formula & symmetry & method & result \\
\hline
VHP2O7 & P2_1 & r2SCAN+U & dNN(H–O) 0.99 Å; dNN(P–O) 1.50 Å; dNN(V–O) 1.91 Å \\
Pd2Te2Se & P2_1/m & r²SCAN & dNN(Pd–Se) 2.60 Å; dNN(Pd–Te) 2.65 Å \\